Task: estimate the r²SCAN on r²SCAN+rVV10 geometries result for a surface O atom (bonded to H and Si, and to Zr of the adsorbate; level with the adsorbate-free surface's top heavy atom) beside the adsorbed product of the step O-ZrCl3* + NH3 → O-ZrCl2(NH2)* + HCl (earlier: ZrCl4 binds at O-H and loses Cl as HCl) on SiO₂(101) (α-cristobalite, single SiOH: 4.9 nm⁻²) (adsorbate coverage of 0.61 per nm²) (remark: the product may have lower forms).
Answer: Bader charge of O (ground state) -1.47 e and Bader charge of O (with the core hole, counting its charge) -1.04 e

Task: estimate the r²SCAN on r²SCAN+rVV10 geometries result for a surface O atom (bonded to 3 Al, and to Ti of the adsorbate; 0.1 Å below the adsorbate-free surface's top heavy atom; O-Al 1.79 to 1.98 Å, O-adsorbate Ti 2.19 Å) beside intact adsorbed TiCl4 on clean α-Al₂O₃(0001) surface (adsorbate coverage of 0.73 per nm²) (remark: partly dissociated, with a bond stretched by over 18%).
Answer: Bader charge of O (ground state) -1.57 e and Bader charge of O (with the core hole, counting its charge) -0.94 e

Task: estimate the DFT (r2SCAN) result for interstitial Li in monoclinic HfO2 in P21/c (charge +1).
Answer: Bader charge of O (one atom 1.8 Å from the defect's centre) -1.34 e, Bader charge of O (one atom 1.9 Å from the defect's centre) -1.35 e, Bader charge of O (one atom 2.1 Å from the defect's centre, the lower in value of 2 sorts there) -1.39 e, Bader charge of O (one atom 2.1 Å from the defect's centre, the higher in value of 2 sorts there) -1.33 e, Bader charge of O (one atom 2.2 Å from the defect's centre) -1.33 e and Bader charge of Hf (one atom 2.4 Å from the defect's centre) 2.60 e

Task: estimate the r²SCAN on r²SCAN+rVV10 geometries result for a surface O atom (bonded to Ga, Zn and In, and to Zn of the adsorbate; 2.1 Å below the adsorbate-free surface's top heavy atom) beside the adsorbed product of the step O-ZnEt* + H2O → O-Zn(OH)* + C2H6 (earlier: ZnEt2 binds at O-H and loses Et as C2H6) on OH-terminated amorphous InGaZnO₄ (6.9 OH nm⁻²) (adsorbate coverage of 0.86 per nm²) (remark: one small patch, and a learned potential made the glass; the surface is metastable, as it has a lower form; the product may have lower forms).
Answer: Bader charge of O (ground state) -1.30 e and Bader charge of O (with the core hole, counting its charge) -0.81 e